Task: estimate the HSE06 result for S on Si's site next to interstitial Cl in diamond cubic Si [Fd-3m] (charge 0, spin 1/2, about Cs symmetry, nucleus: Si with 4 Si at 2.35 to 2.36 Å, 3.4 Å from the atom with the most spin) (remark: the isotropic part lacks core polarization).
Answer: isotropic hyperfine interaction with the ²⁹Si nucleus -33.1 MHz and anisotropic ²⁹Si hyperfine constant b (A∥ = a + 2b) 1.48 MHz

Q: What does HSE06 give for N on C's site next to a vacancy of C in 3C-SiC [F-43m] (3C polytype, charge 0, spin 1/2, about Cs symmetry, nucleus: Si with 2 C at 2.01 to 2.02 Å and 3 Si at 2.37 to 2.64 Å, 2.63 Å from the atom with the most spin) (remark: the isotropic part lacks core polarization)?
A: The isotropic hyperfine interaction with the ²⁹Si nucleus is 94.5 MHz and the anisotropic ²⁹Si hyperfine constant b (A∥ = a + 2b) is -7.87 MHz.